Calculated properties

We ran RPBE ΔSCF on r2SCAN+rVV10 geometries on a surface Ru atom (bonded to H, 6 Al and 4 Ru; level with the adsorbate-free surface's top heavy atom; one of 4 alike) beside reacted Si2H6 (split into 2 × SiH (on Ru) and 4 × H (on Ru)) on bare RuAl(110) (coverage 1.00 per nm²) (remark: its lab check passed, but had no case like this; other products may be lower) and found that its ruthenium 3d5/2 core-electron binding energy shift (ΔCEBE) from the same level in the substrate is -0.04 eV.